Calculated properties

Crystal	Symmetry	Case	Theory	Result
ZnLiAl	#99	lattice fixed to that of ZnGaAl	GGA-PBEsol	density of states N(E) averaged over approximately E_F ± 0.2 eV 0.364 states/eV per atom; mean magnitude of the group velocity on the Fermi surface 9.203 10⁵ m/s
carborundum (SiC)	#156	-	GGA-PBEsol	density of states N(E) averaged over approximately E_F ± 0.2 eV 0.314 states/eV per atom
NbCrN2	#187	lattice fixed to that of NbVN2	GGA-PBEsol	density of states N(E) averaged over approximately E_F ± 0.2 eV 0.662 states/eV per atom; mean magnitude of the group velocity on the Fermi surface 2.229 10⁵ m/s; spin polarisation in the vicinity of the Fermi level 46.90 %; highest spin moment of any atom 0.593 μ_B
Ni2SeS	#187	-	r²SCAN	density of states N(E) averaged over approximately E_F ± 0.2 eV 0.640 states/eV per atom; mean magnitude of the group velocity on the Fermi surface 3.582 10⁵ m/s; shear modulus (VRH average) 12.13 GPa; Young's modulus (Voigt–Reuss–Hill average) 35.33 GPa; elastic tensor component C11 172.9 GPa; elastic tensor component C12 135.6 GPa
CoAuCu2Sn4	P3m1	-	SCAN	density of states N(E) averaged over approximately E_F ± 0.2 eV 0.369 states/eV per atom
Mn3Ir	#194	uniaxial strain ∥ [1-100]: +4.5%, transverse dimensions constant	WC	density of states N(E) averaged over approximately E_F ± 0.2 eV 1.125 states/eV per atom
Pd4GeSn	#187	at a pressure of 7.5 GPa	r²SCAN	density of states N(E) averaged over approximately E_F ± 0.2 eV 0.414 states/eV per atom
RhNiCu	I4mm	-	SCAN	density of states N(E) averaged over approximately E_F ± 0.2 eV 0.866 states/eV per atom; mean magnitude of the group velocity on the Fermi surface 3.782 10⁵ m/s; spin polarisation in the vicinity of the Fermi level -53.25 %; highest spin moment of any atom 0.872 μ_B
Fe2PtPd	#65	at a pressure of 6 GPa	LDA (VWN)	density of states N(E) averaged over approximately E_F ± 0.2 eV 0.667 states/eV per atom; mean magnitude of the group velocity on the Fermi surface 4.201 10⁵ m/s; spin polarisation in the vicinity of the Fermi level -37.70 %; highest spin moment of any atom 2.791 μ_B
WVSe4	Cmmm	-	LDA	density of states N(E) averaged over approximately E_F ± 0.2 eV 0.896 states/eV per atom; spin polarisation in the vicinity of the Fermi level 15.04 %; highest spin moment of any atom 0.527 μ_B
NbWS3Se	#156	under biaxial strain of -1.6% in the (0001) plane	optB88-vdW	density of states N(E) averaged over approximately E_F ± 0.2 eV 0.443 states/eV per atom
Hf2GeSn	P3m1	on the lattice of Pb2GeSn	GGA-PBEsol	density of states N(E) averaged over approximately E_F ± 0.2 eV 1.574 states/eV per atom; mean magnitude of the group velocity on the Fermi surface 2.331 10⁵ m/s